Simulation summary

BaNi₂As₂O₈(011̄5) surface [R3̄] / r2SCAN+U / surface energy 0.81 J/m²
CdAgBr₃(011) surface [P2₁] / r2SCAN+D4 / surface energy 0.17 J/m²
V₃Ta₂Si(202̄1) surface [P6₃/mmc] / r²SCAN / surface energy 2.75 J/m²
alpha-Bi2O3 [P21/c], (21-3) surface / r2SCAN+rVV10 / surface energy 0.61 J/m²